Calculated properties

cleavage of the Ti–O bond by H3PO4 in water for the Ti(OH)3-OTi(OH)3 cluster model of TiO2, 4 extra explicit H2O, [etchant] = 1 M, incoming ligand coordinates to the metal first by LC-ωPBE-D3(BJ)/SMD//B3LYP-D4 (remark: this method missed its lab check; a lower path may exist; the metal has fewer neighbors than in many solids, so may react far more easily than its film; the metal may hold too few waters; ωB97M-V's barriers on metals are below measured ones; forms with a further bridge, which can be much lower, were left out) → Gibbs free energy barrier at 25 °C (largest rise from the reactants or any preceding minimum) 43.9 kJ/mol, log10 of the per-bond transition state theory rate in s⁻¹ at 25 °C in 1 M etchant 5.1
cleavage of the Al–P bond by H3PO4 in water for the Al(OH)2(H2O)-PH2 cluster model of AlP, 3 extra explicit H2O, [etchant] = 1 M, incoming ligand coordinates to the metal first by ωB97M-V/SMD//B3LYP-D4 (remark: this method missed its lab check; in ωB97M-V/SMD it lies below a neighboring minimum, so is no barrier from that side; includes the metal's uptake of water; the metal may hold too few waters) → ΔG‡(TS1) vs. separated reactants (Al–O formation + H transfer, 25 °C) 2.5 kJ/mol, ΔG(TS2, 3 H transfers) vs. separated reactants at 25 °C 2.9 kJ/mol, fourth transition-state free energy with respect to infinitely separated reactants (aluminum–phosphorus bond cleavage, 25 °C) -97.3 kJ/mol
HfF4(-111), reaction Hf* + 4 F* + 4 H2(g) → Hf vacancy + HfH4(g) + 4 HF(g) at a top Hf atom (originally bonded to 6 F), 1.78 nm² cell by ωB97M-V//r2SCAN+rVV10 (remark: r2SCAN+rVV10 missed its lab check on which materials etch) → energy change of the overall reaction per etched atom 11.96 eV
WN (Pm-3m), B trapped at a vacancy of W by PBEsol on rescaled r2SCAN geometries (remark: not checked against measurements) → log₁₀(N_vac/N_host) for a trapped B fraction of 0.5 at T = 100 °C -14.8, log₁₀(N_vac/N_host) for a trapped B fraction of 0.5 at T = 400 °C -9.0, log₁₀(N_vac/N_host) for a trapped B fraction of 0.5 at T = 800 °C -6.3
OsAl (Pm-3m), free-standing 0.57 nm diameter [110] nanowire, 8 atoms per repeat, as Al4Os4 by RPBE on rescaled r2SCAN geometries (remark: partly reconstructed from the ideal cut) → calculated bandgap 0.06 eV [lab value: undoped OsAl (Pm-3m): band gap 0 eV (a metal, no gap)]
YAG (Y3Al5O12) (Ia-3d), Pb on Al's site, on the 16a site with 6 O neighbours at a mean 1.92 Å by r²SCAN → d_min(Pb–O), q = +1 2.11 angstrom, lead displacement from the lattice site in the +1 charge state 0.01 angstrom, d_min(Pb–O), q = -1 2.37 angstrom, lead displacement from the lattice site in the -1 charge state 0.00 angstrom
W2C (P-31m), O migration by the interstitial mechanism, in the fastest direction, within the (001) plane, under 1 bar of O2, as if the solution stayed dilute and no compound formed by r2SCAN + harmonic transition-state theory (remark: not checked against measurements) → base-10 logarithm of the permeability in atoms per meter per second at 800 °C 14.5
hydrogen-passivated Ge(100)-2×1 surface with one hydrogen atom on each dimer atom, etch step (*Ge)2(*GeH)Ge• + CHF3(g) → (*Ge)2(*GeH)GeF + CHF2(g) (the dangling bond taking F from CHF3), 1.28 nm² slab model by HSE06-D3(BJ)//r2SCAN+rVV10 (remark: this method missed its lab check on barriers; semilocal DFT tends to lower or remove radicals' barriers) → Ea (from the adsorbed state) 1.67 eV, transition state energy ETS referenced to the free reactants 1.50 eV, Ea,rev (from adsorbed products) 0.97 eV, overall Ea (max. rise from any state to a later one, incl. desorption) 1.67 eV